Calculated properties

Calculations on Zr2Ta2O9 [P2/m] with DFT-HSE06 yield a computed band gap of 4.22 eV.

With DD-r2SCANH with spin-orbit coupling, we obtain for SbS2 [C2/m] a computed band gap of 1.73 eV.

Calculations on tetragonal Li5Sc4NbRh4CdSn5 [I-4] with r2SCANh yield a computed band gap of 1.33 eV.

Calculations on monoclinic ordered Cs0.5Rb0.5Al3GeSb2 [Pm] with evGW0 yield a computed band gap of 0.69 eV.

Calculations on Pd2PtCdIn2 [Pmc21] with DFT-r2SCAN yield a computed band gap of 0.00 eV.

Calculations on monoclinic RbK2CoV2O8 [C2/m] with DFT-HSE06 yield a computed band gap of 2.58 eV.

Calculations on trigonal Sc3SiTe2 [P-3m1] with DFT-r2SCAN yield a computed band gap of 0.00 eV.

Calculations on CaMg5Bi4 [P-3m1] with DFT-HSE06 (remark: without spin-orbit coupling) yield a computed band gap of 0.55 eV.